Computed values

## Ta$_2$PtAl$_3$ [P6$_3$/mmc]
EAM (force field) results
remark: doubtful: it relaxed to a cell whose proportions differ from the given one's by over 8%
G$_{VRH}$: 27.72 GPa
Hill Young's modulus E$_H$: 77.80 GPa
elastic constant C$_{11}$: 174.0 GPa
elastic constant C$_{12}$: 113.4 GPa
elastic constant C$_{13}$: 110.5 GPa
elastic constant C$_{33}$: 190.5 GPa

## 2H-NbS$_2$, substitutional As impurity at the S site, on 1 of 16 sublattice sites
r²SCAN results
remark: doubtful: it includes the strain energy of another functional's geometry
substitution energy E$_{sub}$: 1.90 eV

## BaZrPd$_2$Sb$_2$ [P$\bar{3}$m1], (11$\bar{2}$0) surface, thickness t = 9.1 Å
PBEsol results
WF: 3.64 eV

## Rh2B [Pnnm], (001) surface, 9.4 Å film
HISS+SOC results
remark: doubtful: it includes the strain energy of another functional's geometry
surface formation energy: 2.75 J m-2

## NaLiMnI$_4$ [I$\bar{4}$]
PBE0-1/3 results
total magnetic moment per atom: 0.71 Bohr magnetons per atom

## MgLa$_2$Si$_2$ [P4/mbm], substitutional Ba impurity at the La site, on 1 of 12 sublattice sites
PBEsol results
unit cell dimension a: 7.452 Å
length of lattice vector c: 4.475 Å
average of the 15 shortest interatomic distances from the doping site: 3.547 Å
ΔV/V (per-atom volumes): 1.432 %

## HfNiAuAl [P$\bar{3}$m1]
optB88-vdW results
density of states within about 0.4 eV of the Fermi energy: 0.454 states/eV per atom

## ordered Hf$_{0.5}$Ti$_{1.5}$Al [P$\bar{3}$m1], substitutional Ta impurity at the Hf site, on 1 of 6 sublattice sites
MACE-MPA-0 (machine-learned potential) results
substitution energy E$_{sub}$: 0.23 eV

## Cu$_3$VS$_3$Se [R3m], substitutional Sb impurity at the S site, on 1 of 12 sublattice sites
r2SCAN+rVV10 results
computed widest band gap in the vicinity of the Fermi level: 0.813 eV
computed gap between the highest occupied and lowest unoccupied levels: 0.000 eV

## InAu$_2$Sb [R$\bar{3}$m], (11$\bar{2}$0) surface, thickness t = 10.4 Å
PBEsol results
WF: 4.55 eV

## Ba$_2$MgO$_3$ [C2/c], substitutional S impurity at the O site (site 1 of 4), on 1 of 12 sublattice sites
PBEsol results
computed widest band gap in the vicinity of the Fermi level: 3.394 eV
computed gap between the highest occupied and lowest unoccupied levels: 3.394 eV

## YCo$_2$Si$_2$ [I4/mmm], (100) surface, thickness t = 11.5 Å
HSE06 results
WF: 4.20 eV

## SrAl$_4$O$_7$ [C2/c], substitutional As impurity at the O site (site 1 of 4), on 1 of 28 sublattice sites
SCAN+rVV10 results
net magnetic moment of the simulation cell (spin only): 1 μB
maximum site-projected spin moment: 0.339 μB

## FeGeO$_3$ clinopyroxene
HSE12 results
total magnetic moment per atom: 0.80 Bohr magnetons per atom

## Sc$_3$AlO$_6$ [R$\bar{3}$], substitutional P impurity at the O site (site 2 of 2), on 1 of 24 sublattice sites
DD-r2SCANH results
remark: doubtful
computed widest band gap in the vicinity of the Fermi level: 2.718 eV

## In$_2$BiSbTe$_4$ [P2/m], neutral In-on-Bi antisite defect, 32-atom supercell, referenced to the pure elements
PBEsol+D3(BJ) results
remark: doubtful: it includes the strain energy of another functional's geometry
E$_{form}$: -0.02 eV

## GaAl$_2$AsSb$_2$ [Cm], (010) surface, thickness t = 6.4 Å
r²SCAN results
IP: 5.17 eV

## PtTa2Te5Se [Cm]
rVV10 results
heat of formation: -0.30 eV/atom

## Nb$_5$Ru$_3$ [Cmmm]
PET-OMat-S (machine-learned potential) results
G$_{VRH}$: 78.45 GPa
Hill Young's modulus E$_H$: 209.7 GPa
highest phonon frequency at q = 0 for the cell used in the calculation: 242.7 cm⁻¹
Poisson's ratio (Hill): 0.336
longitudinal sound velocity v$_l$ (polycrystalline): 5.748 km/s
transverse sound velocity v$_t$ of the polycrystalline aggregate: 2.854 km/s

## CaMg5As4 [P-3m1]
BEEF-vdW results
computed widest band gap in the vicinity of the Fermi level: 1.131 eV
computed gap between the highest occupied and lowest unoccupied levels: 1.131 eV

## Sc$_3$AsTe$_2$ [C2/c]
optB88-vdW results
density of states within about 0.4 eV of the Fermi energy: 0.587 states/eV per atom

## hexagonal ZnIn$_2$S$_4$ [P6$_3$mc], neutral vacant In site (4-fold site), 42-atom supercell, referenced to the pure elements
PET-OMat-S+D3(BJ) (machine-learned potential) results
E$_{form}$: 3.89 eV

## TiW2NbO8 [Cmmm]
r²SCAN results
unit cell dimension a: 6.737 Å
lattice parameter b: 6.895 Å
length of lattice vector c: 5.746 Å
calculated density: 7.920 g/cm^3
average nearest-neighbor distance ⟨d$_{NN}$⟩: 1.980 Å
shortest interatomic contact: 1.916 Å

## GeS$_2$ [Fdd2]
HSE06 results
computed widest band gap in the vicinity of the Fermi level: 3.640 eV
computed gap between the highest occupied and lowest unoccupied levels: 3.640 eV
experimental value: GeS2 (amorphous): optical gap 3.15 eV

## Mg$_6$LaCu$_2$ [P4/mmm], substitutional Mn impurity at the Cu site, 25% Mn-doped
PBEsol+SOC results
remark: doubtful: the k-mesh, or the interpolation on it, may be too coarse
density of states within about 0.4 eV of the Fermi energy: 0.589 states/eV per atom

## Li$_2$TiO$_3$ [C2/c], (010) surface, thickness t = 4.3 Å
HSEsol results
computed E$_g$^dir: 3.808 eV

## NiPd3Cu2Sn2 [Pmmm]
optB86b-vdW results
remark: doubtful: it includes the strain energy of another functional's geometry
heat of formation: -0.28 eV/atom

## VMo4 [C2/m], (001) surface, 8.0 Å film
PBEsol results
WF: 4.04 eV

## PtNiAuGa [P4mm]
PBEsol results
density of states within about 0.4 eV of the Fermi energy: 0.388 states/eV per atom

## Nb$_2$Pd [I4/mcm]
PBEsol results
density of states within about 0.2 eV of the Fermi energy: 1.113 states/eV per atom

## hexagonal La$_2$O$_3$, substitutional Eu impurity at the La site, on 1 of 18 sublattice sites
HSE06 results
remark: doubtful
computed widest band gap in the vicinity of the Fermi level: 3.359 eV
experimental value: undoped La2O3 (P-3m1): band gap 5.5 eV

## K$_2$FeRuS$_6$ [R3m]
WC results
remark: doubtful: it includes the strain energy of another functional's geometry
enthalpy of mixing ΔH$_{mix}$ from the R$\bar{3}$m end members KRuS$_3$ and KFeS$_3$: 2.633 meV atom⁻¹